Calculated properties

## Ta6NbCo6 (space group R-3m)
r2SCAN results
net moment: 0.1 μB/atom

## PbPdF5 (space group C2/c)
r2SCAN results
net moment: 0.0 μB/atom

## EuH2SiO4 (space group I-42d)
r2SCAN results
net moment: 0.9 μB/atom

## monoclinic C4H12CoN2O6S2 (space group P21/c)
r²SCAN+rVV10 results
net moment: 0.0 μB/atom

## tetragonal Y2TiPt4Ge3 (space group P-4m2)
r2SCAN results
net moment: 0.1 μB/atom

## L10 FeNi (space group P4/mmm)
r2SCAN results
net moment: 1.8 μB/atom
expt.: Fe0.5Ni0.5 (alloy, Fm-3m): saturation moment per atom 1.56 μB (single crystal, 300 K, disordered, volume magnetization)

## monoclinic YHfRh (space group C2/m)
r2SCAN results
net moment: 0.1 μB/atom

## monoclinic BaGeN (space group C2/m)
r2SCAN results
net moment: 0.0 μB/atom

## tetragonal Zr4MoAu3 (space group P4/mmm)
r2SCAN results
net moment: 0.0 μB/atom

## Na3Mo(PO4)2 (space group P-3m1)
r²SCAN+U results
net moment: 0.0 μB/atom

## tetragonal CoGaTeO6 (space group P42nm)
r²SCAN+U results
net moment: 0.0 μB/atom

## monoclinic Sc8Pd2Pt (space group C2/m)
r2SCAN results
net moment: 0.1 μB/atom

## cubic ZnMnCr4Se8 (space group F-43m)
r2SCAN results
net moment: 1.2 μB/atom

## SrRuO3 (space group P21/m)
r2SCAN results
net moment: 0.0 μB/atom
expt.: SrRuO3 (perovskite): saturation moment per atom 0.32 μB (approximate, ground state)

## rhombohedral CaPuI6 (space group R-3)
r²SCAN+rVV10 results
net moment: 0.5 μB/atom

## hexagonal ordered W0.5Mo0.5MnP2 (space group P-6m2)
r2SCAN results
net moment: 0.0 μB/atom